DFT results

## inverse spinel SnZn2O4 (space group P4122), interstitial N atom
DD-RSH-CAM results
remark: a lower state may be missing; a further charge may be stable; this method missed its lab check
most positive stable charge state: 3 e

## ordered In0.25Al0.75P (space group P-43m), Pt replacing In, an ordered alloy
DD-RSH-CAM results
remark: a charge may not be stable
most positive stable charge state: 2 e

## ordered Mg0.25Zn0.75Se (space group P-43m), Co replacing Mg, an ordered alloy
r2SCAN with HSE06 band edges results
remark: a charge may not be stable; this method missed its lab check
most positive stable charge state: 1 e

## ordered Ga0.125Al0.875N (space group Cm), Pt replacing Ga, an ordered alloy
DD-RSH-CAM results
remark: a charge may not be stable
most positive stable charge state: 3 e